DFT results

Calculations on the (010) MgNi<sub>5</sub>P<sub>2</sub> surface (space group Immm, #71) (t<sub>film</sub> = 12.7 Å) with r²SCAN yield a surface energy γ of 1.81 J/m^2.